DFT results

Crystal & Functional & Remark & Thermochemical threshold E$_{th}$(0 K) [eV] \\
\hline
gas-phase dissociative ionization e⁻ + TiCpCl3 → TiCl3 + Cp⁺ + 2 e⁻ & r2SCAN-D4//ωB97X-D3(BJ) & not checked against measurements & 11.41 \\
gas-phase dissociative ionization e⁻ + Ir(C5Me5)(CO) → Ir(CO)⁺ + C5Me5 + 2 e⁻ & ωB97M-V//ωB97X-D3(BJ) & not checked against measurements; a ground state's spin is unsure & 11.68 \\
gas-phase dissociative electron attachment e⁻ + HfH(NMe2)3 → Hf(NMe2)3⁻ + H & r2SCAN-D4//ωB97X-D3(BJ) & not checked against measurements & 3.35 \\
gas-phase DEA reaction AlHFCl + e⁻ → AlHCl⁻ + F & ωB97M-V//ωB97X-D3(BJ) & not checked against measurements & 5.10 \\
the gas-phase dissociative ionization e⁻ + GaBr2I → GaBrI + Br⁺ + 2 e⁻ & PBE0-D3(BJ)//ωB97X-D3(BJ) & not checked against measurements & 15.16 \\
gas-phase dissociative electron attachment e⁻ + ZnMe(SiH3) → ZnMe + SiH3⁻ & ωB97M-V//ωB97X-D3(BJ) & not checked against measurements & 1.58 \\
gas-phase ion-pair formation e⁻ + Ru(EtCp)Me(CO)2 → Ru(EtCp)(CO)2⁺ (rearranged) + CH3⁻ + e⁻ & B2GP-PLYP-D3(BJ)//ωB97X-D3(BJ) & not checked against measurements & 9.08 \\
gas-phase dissociative electron attachment e⁻ + SiMe3(StBu) → SiMe2(StBu) + CH3⁻ & B2GP-PLYP-D3(BJ)//ωB97X-D3(BJ) & not checked against measurements & 3.76 \\